When an aluminum monovacancy in ScAl2 in Fd-3m is calculated with PBEsol + dilute-defect thermodynamics with r²SCAN vibrations (remark: the same calculation in r2SCAN missed its lab check on diffusion in compounds), the log10 of the equilibrium concentration per lattice site at 400 °C (stoichiometric crystal) is -10.4, the log10 of the equilibrium concentration per lattice site at 400 °C (0.2 at.% excess Al) is -12.7 and the log10 of the equilibrium concentration per lattice site at 400 °C (0.2 at.% excess Sc) is -8.1.

When interstitial Al in Cu2Al3 in P-3m1 (in an open site, not as a dumbbell, lowest such form found) is calculated with PBEsol + dilute-defect thermodynamics with r²SCAN vibrations (remark: not checked against measurements), the log10 of the equilibrium concentration per lattice site at 400 °C (stoichiometric crystal) is -8.0, the log10 of the equilibrium concentration per lattice site at 400 °C (0.2 at.% excess Al) is -7.9 and the log10 of the equilibrium concentration per lattice site at 400 °C (0.2 at.% excess Cu) is -8.0.